First-principles data

[GFN1-xTB (tight binding)] ordered Si₀.₅Sn₀.₅ (Pm3̄m): energy per atom referenced to the C222 structure = 148.7 meV per atom